DFT results

[DFT (r2SCAN)] chalcopyrite zinc tin arsenide in I-42d, tetragonal, +1% biaxial strain in the (001) plane: strain energy = 1.446 meV/atom, mean biaxial stress (tension positive) = 0.913 GPa
[BEEF-vdW] hexagonal ditungsten nitride (W2N) in P63/mmc, hexagonal, +4.5% biaxial strain in the (10-10) plane (remark: without LO-TO splitting): highest phonon wavenumber at q = 0 (without LO–TO splitting) = 463 cm⁻¹